Within PBE+D3(BJ), HfF2Br2 [Cmmm, no. 65] is found to have a mean atomic volume of 28.7 Å³/atom. Hg4Cr2As3I3 [Pm, no. 6] was studied in DFT (PBEsol), where its a-axis length equals 7.601 Å, its lattice parameter b equals 4.518 Å, its unit-cell edge length c equals 10.52 Å, its volumetric mass density equals 6.952 g cm⁻³, its average nearest-neighbor distance ⟨dNN⟩ equals 2.571 Å and its β angle of the conventional unit cell equals 91.73 deg.